DFT results

1. Co2Ni3As2 (010) in #72, 11.0 Å thick film: PBEsol density of electronic states g(E) within roughly 0.2 eV on either side of the Fermi level 1.003 states/eV per atom, electron spin polarization in an energy window around EF -29.80 %, max. atomic spin moment ms 1.347 μB
2. Zr2Ni4ZnAl (10-10) in #164, 3.5 Å thick film: PBEsol density of electronic states g(E) within roughly 0.2 eV on either side of the Fermi level 0.939 states/eV per atom
3. IrRhCoAl3 in #99: PBEsol+SOC density of electronic states g(E) within roughly 0.2 eV on either side of the Fermi level 0.292 states/eV per atom, max. atomic spin moment ms 0.295 μB, maximum absolute local orbital moment 0.011 μB
4. Sc5FeZn4 (110) in #123, 9.1 Å thick film: HSE06 density of electronic states g(E) within roughly 0.2 eV on either side of the Fermi level 0.489 states/eV per atom, electron spin polarization in an energy window around EF -19.42 %, max. atomic spin moment ms 2.767 μB
5. Hf2VCN2 in #156: PBEsol density of electronic states g(E) within roughly 0.2 eV on either side of the Fermi level 0.379 states/eV per atom, VRH shear modulus G 178.0 GPa, VRH Young's modulus 437.4 GPa, elastic constant C11 489.5 GPa, elastic constant C12 130.2 GPa, elastic constant C13 177.7 GPa
6. Sc2C in P-3m1, (11-20) surface, 11.5 Å film: PBEsol density of electronic states g(E) within roughly 0.2 eV on either side of the Fermi level 0.855 states/eV per atom
7. PtCu2Al (100) in #119, 7.5 Å thick film: r²SCAN density of electronic states g(E) within roughly 0.2 eV on either side of the Fermi level 0.358 states/eV per atom
8. CaPdAs2 in Cmcm, (001) surface, 4.6 Å film: PBEsol density of electronic states g(E) within roughly 0.2 eV on either side of the Fermi level 0.548 states/eV per atom
9. SrLaCu2Sb2 in P-3m1: r²SCAN density of electronic states g(E) within roughly 0.2 eV on either side of the Fermi level 0.342 states/eV per atom
10. EuPdGe3 in #107: r²SCAN (remark: doubtful) density of electronic states g(E) within roughly 0.2 eV on either side of the Fermi level 0.499 states/eV per atom, electron spin polarization in an energy window around EF 28.85 %
11. Ni3Sb (100) in #139, 7.3 Å thick film: PBEsol density of electronic states g(E) within roughly 0.2 eV on either side of the Fermi level 1.333 states/eV per atom
12. Ag3Te2 (001) in #113, 15.4 Å thick film: r²SCAN density of electronic states g(E) within roughly 0.2 eV on either side of the Fermi level 0.700 states/eV per atom